Calculated properties

At the PBEsol+DMFT level, the (010) surface of MnFe2Ga [Immm] (6.0 Å film) shows a largest long-lived d-shell local moment in the paramagnetic state of 3.601 μ_B and a max. instantaneous d moment of 3.744 μ_B.
At the PBEsol+DMFT level, rhombohedral Al3 Ni1 Ta2 [R-3m] shows a largest long-lived d-shell local moment in the paramagnetic state of 0.050 μ_B, a max. instantaneous d moment of 0.991 μ_B and a m*/m_band of 1.071.
At the PBEsol+DMFT level, the (101) surface of SrMnSb2 [P4/nmm] (12.2 Å film) (remark: not the ground state) shows a largest long-lived d-shell local moment in the paramagnetic state of 3.379 μ_B and a max. instantaneous d moment of 3.546 μ_B.
According to PBEsol+DMFT, orthorhombic ordered Mo0.75W0.25Se2 [Imm2] has a largest long-lived d-shell local moment in the paramagnetic state of 0.000 μ_B and a max. instantaneous d moment of 1.756 μ_B.